Calculated properties

r2SCAN run on K2Zn(SO3)2 (space group R-3m) finished: net magnetic moment = 0.0 μB/atom
r²SCAN+rVV10 run on CsZn2As2 (space group #139), (001) slab finished: work function = 1.7 eV